First-principles data

The reaction SiH2Cl2(g) → SiH2Cl* + Cl* (dissociative adsorption) at the two atoms of one dimer (bare Si and bare Si) on hydrogen-covered Si(001)-(2×1) surface, apart from the reaction site, with one carbon atom in the nearest equivalent top-layer site that has no bond to the reaction site (A = 2.36 nm² per surface cell) was studied in r2SCAN+rVV10 (remark: not checked against measurements), where its adsorption energy before reaction (negative if bound) equals -0.42 eV and its product energy referenced to the separated reactants equals -2.39 eV.
Within ωB97M-V//r2SCAN+rVV10, the etch step ClF3(g) → ClF2 (on 1 O) + F (on 1 Ti) (ClF3 breaking its Cl-F bond) on adsorbate-free rutile-type TiO₂(110) (surface area of 1.15 nm² per cell) (remark: not checked against measurements; sensitive to the slab's thickness) is found to have an adsorption energy before reaction (negative if bound) of -0.74 eV and an energy of reaction, separated reactants to product of -1.83 eV.
Within ωB97M-V//r2SCAN+rVV10 with a CCSD(T) cluster correction, the reaction Si-H* + SiMe3(NC4H8) → Si-SiMe3* + pyrrolidine (ligand exchange on a hydrogen-ended surface) on H-covered Si(100)-(2×1) at 1 ML (one H per dimer atom) (A = 1.18 nm² per surface cell) (remark: not checked against measurements) is found to have an adsorption energy before reaction (negative if bound) of -0.60 eV, an energy of reaction between isolated reactants and isolated products of 0.12 eV, a reaction energy excluding product desorption (separated reactants to adsorbed products) of -0.31 eV and a desorption energy E_des (gaseous product) of 0.43 eV.
Within RPBE//r2SCAN+rVV10, the reaction O-SiMe2(NMe2)* + iPrOH → O-SiMe2(OiPr)* + HNMe2 (co-reactant's ligand exchange; following O-H* + SiMe2(NMe2)2 → O-SiMe2(NMe2)* + HNMe2; the grafted Si is bonded to one O of the surface) on low-cristobalite SiO₂(101) with 4.9 single silanol groups per square nanometre (A = 1.63 nm² per surface cell) (remark: not checked against measurements) is found to have an adsorption energy before reaction (negative if bound) of -0.19 eV, an energy of reaction between isolated reactants and isolated products of -0.54 eV, a reaction energy at the most stable site found, from separated reactants to separated products of -0.41 eV, a reaction energy excluding product desorption (separated reactants to adsorbed products) of -0.28 eV and a desorption energy E_des (gaseous product) of -0.26 eV.
The ligand transfer F* + AlCl(CH3)2 → Cl* + AlF(CH3)2, which hands Cl to a top Al atom (originally bonded to 3 O and 3 F; already with 2 Cl in place of as many F) on α-Al₂O₃(0001) slab with a fluorinated surface holding 15.3 F per nm² (surface area of 1.37 nm² per cell) was studied in RPBE//r2SCAN+rVV10 (remark: not checked against measurements), where its adsorption energy before reaction (negative if bound) equals 0.25 eV.
Within HSE06-D3(BJ)//r2SCAN+rVV10, the reaction Si3H8(g) + H* → SiH3* + Si2H6(g) (exchange with a surface group; the molecule's Si atom gives one of its own H atoms to the leaving group, and takes the surface's) at a surface Si atom on H-terminated Si₀.₇₅Ge₀.₂₅(001)-(2×1), pseudomorphically strained to Si (−1.0%) (A = 2.36 nm² per surface cell) (remark: not checked against measurements; one random arrangement of the alloy) is found to have an adsorption energy before reaction (negative if bound) of -0.67 eV, an energy of reaction between isolated reactants and isolated products of -0.33 eV, a reaction energy excluding product desorption (separated reactants to adsorbed products) of -0.70 eV and a desorption energy E_des (gaseous product) of 0.38 eV.
The ligand transfer F* + Hacac → acac* + HF, which hands acac to a top Hf atom (originally bonded to 5 F and 1 O) on a-HfO₂ with an areal fluorine density of 6.7×10¹⁴ cm⁻² (surface area of 1.19 nm² per cell) was studied in rev-vdW-DF2//r2SCAN+rVV10 (remark: not checked against measurements; one patch of a glass that a learned potential made; the surface is metastable, as it has a lower form), where its adsorption energy before reaction (negative if bound) equals -1.38 eV, its E(adsorbed products) − E(separated reactants) equals -0.55 eV and its reaction energy from the separated reactants to the separated products, in the surface's lowest form found equals -0.33 eV.
Within HSE06-D3(BJ)//r2SCAN+rVV10 with a ωB97M-V cluster correction, the reaction Ge-H* + Sn(NMe2)4 → Ge-Sn(NMe2)3* + HNMe2 (ligand exchange on a hydrogen-ended surface) on H-covered Ge(100)-(2×1) at 1 ML (one H per dimer atom) (A = 1.28 nm² per surface cell) (remark: not checked against measurements) is found to have an adsorption energy before reaction (negative if bound) of -0.84 eV, an energy of reaction between isolated reactants and isolated products of -1.47 eV, a reaction energy excluding product desorption (separated reactants to adsorbed products) of -1.77 eV and a desorption energy E_des (gaseous product) of 0.30 eV.
The reaction O-Sn(OMe)3* + H2O → O-Sn(OH)(OMe)2* + MeOH (co-reactant's ligand exchange; following O-H* + Sn(OMe)4 → O-Sn(OMe)3* + MeOH; the grafted Sn is bonded to one O and one OH of the surface) on amorphous InGaZnO4 with 6.9 OH per nm² (1.16 nm² cell) was studied in HSE06-D3(BJ)//r2SCAN+rVV10 (remark: not checked against measurements; one patch of a glass that a learned potential made), where its adsorption energy before reaction (negative if bound) equals -0.99 eV, its energy of reaction between isolated reactants and isolated products equals 0.21 eV, its reaction energy at the most stable site found, from separated reactants to separated products equals 0.00 eV, its reaction energy excluding product desorption (separated reactants to adsorbed products) equals -0.67 eV and its desorption energy E_des (gaseous product) equals 0.89 eV.
Within RPBE//r2SCAN+rVV10, the reaction EtSH → SEt* + H* (dissociative adsorption) on clean Ru(0001) (A = 1.01 nm² per surface cell) (remark: not checked against measurements) is found to have an adsorption energy before reaction (negative if bound) of -0.71 eV and a product energy referenced to the separated reactants of -1.99 eV.
Within RPBE//r2SCAN+rVV10, the reaction PH3(g) → PH2* + H* (dissociative adsorption; PH2 goes to the Ga atom and H to the P atom) at the two atoms of one dimer (bare Ga and bare P) on clean GaP(001)-2×4 with mixed dimers (2.36 nm² cell) (remark: not checked against measurements) is found to have an adsorption energy before reaction (negative if bound) of -0.29 eV and a product energy referenced to the separated reactants of -0.55 eV.
Within r2SCAN+rVV10, the ligand transfer O* + CCl4 → O-CCl3* + Cl*, which hands Cl to a top Zr atom (originally bonded to 6 O) on bare monoclinic ZrO2(-111) (1.33 nm² cell) (remark: not checked against measurements) is found to have an adsorption energy before reaction (negative if bound) of -0.81 eV.